CsCl-type CoSi in Pm-3m, spins ferromagnetic by HSE06 hybrid DFT (remark: doubtful: it includes the strain energy of another functional's geometry) => formation energy from the elements -0.34 eV per atom [observed: CoSi (FeSi type, P213): formation enthalpy = -24 kcal/mol]
ordered CuAl$_{0.5}$Ga$_{0.5}$S$_{0.5}$Se$_{1.5}$ in #1 by GGA-PBEsol => formation energy from the elements -0.58 eV per atom